formula & symmetry & functional & result & measured \\
\hline
WO$_3$ (tungsten(VI) oxide) & R3c & r²SCAN, of the electrons alone & optical birefringence 0.102; real part of the refractive index 2.351 & WO3 (P21/c): size of the birefringence 0.42 (single crystal, 298 K, maximum birefringence, modified Chaulnes method), refractive index 2.5 (single crystal, 298 K, mean of principal indices, modified Chaulnes method) \\
Fe2P-type barium chloride & - & r²SCAN, of the electrons alone, at long wavelengths & optical birefringence 0.021; real part of the refractive index 1.767 & BaCl2 (α, Pnma): refractive index 1.736 \\
Ba$_2$LaTaO$_6$ & C2/m & HSE06, of the electrons alone, at long wavelengths & optical birefringence 0.016; real part of the refractive index 2.020 & - \\
Ag2PdI6 & C2/m & r²SCAN, of the electrons alone, at long wavelengths & optical birefringence 1.597; real part of the refractive index 3.016 & - \\
K$_2$MgTiO$_4$ & P2/m & HSE06, of the electrons alone, at long wavelengths & optical birefringence 0.180; real part of the refractive index 1.887 & - \\
RbIn(SeO$_3$)$_2$ & P$\bar{3}$m1 & HSE06, of the electrons alone, at long wavelengths & optical birefringence 0.125; real part of the refractive index 1.626 & - \\
CsCuZrSe$_3$ & Cmcm & r²SCAN, of the electrons alone, at long wavelengths & optical birefringence 1.036; real part of the refractive index 2.914 & - \\
CsLuS$_2$ & P6$_3$/mmc & r²SCAN, of the electrons alone & optical birefringence 0.116; real part of the refractive index 2.185 & - \\
celestine (strontium sulfate) & Pnma & r²SCAN, of the electrons alone, at long wavelengths & optical birefringence 0.012; real part of the refractive index 1.646 & size of the birefringence 0.009 (celestite, single crystal, at 589 nm), refractive index 1.622 (celestine) \\
RhTeCl & C2/m & r²SCAN, of the electrons alone & optical birefringence 0.751; real part of the refractive index 3.149 & - \\
PdSiS & Pca2$_1$ & r²SCAN, of the electrons alone, at long wavelengths & optical birefringence 0.183; real part of the refractive index 4.147 & - \\
SbTeI (antimony telluroiodide) & R3m & HSE06+D3, of the electrons alone, at long wavelengths & optical birefringence 0.762; real part of the refractive index 3.550 & - \\
LiPH$_2$S$_2$ & C2/m & r²SCAN, of the electrons alone & optical birefringence 0.230; real part of the refractive index 1.887 & - \\
LiBa$_2$SbTe & P$\bar{6}$m2 & r²SCAN, of the electrons alone, at long wavelengths & optical birefringence 0.008; real part of the refractive index 2.604 & - \\
Cs$_2$TeO$_3$ (cesium tellurite) & P321 & r²SCAN, of the electrons alone, at long wavelengths & optical birefringence 0.036; real part of the refractive index 1.697 & - \\
BiOBr$_2$ & C2/m & r²SCAN, of the electrons alone & optical birefringence 0.392; real part of the refractive index 2.321 & - \\
RbB$_2$F$_7$ & C2/c & r²SCAN, of the electrons alone, at long wavelengths & optical birefringence 0.014; real part of the refractive index 1.313 & - \\
Rb$_2$AuBi & Cmcm & r²SCAN, of the electrons alone, at long wavelengths & optical birefringence 0.746; real part of the refractive index 2.717 & - \\
alpha-zinc silicate & - & r²SCAN, of the electrons alone, at long wavelengths & optical birefringence 0.031; real part of the refractive index 1.725 & size of the birefringence 0.02 (rhombohedral), refractive index 1.69 (willemite, at 589 nm) \\
KAg$_3$Se$_2$ & C2/m & r²SCAN, of the electrons alone, at long wavelengths & optical birefringence 0.289 & - \\
NaLi$_2$Al$_3$F$_{12}$ & C2/c & r²SCAN, of the electrons alone, at long wavelengths & optical birefringence 0.010; real part of the refractive index 1.296 & - \\
Sc3SbO6 & P-3 & r²SCAN, of the electrons alone, at long wavelengths & optical birefringence 0.118; real part of the refractive index 2.039 & - \\
CdSb$_2$Se$_4$ & R$\bar{3}$m & r²SCAN, of the electrons alone, at long wavelengths & optical birefringence 0.799; real part of the refractive index 4.112 & - \\
K$_2$Zn(SeO$_3$)$_2$ & R$\bar{3}$m & r²SCAN, of the electrons alone & optical birefringence 0.198; real part of the refractive index 1.763 & - \\